According to PBEsol, Ag/Pt(111) (single adatom, B step, triangular microfacet) has a distance to the closest Pt atom at the foot of the step of 2.68 Å, a QTAIM charge at the foot of the step of 0.25 e and an absolute Hirshfeld spin magnetic moment at the base of the step of 0.00 Bohr magnetons.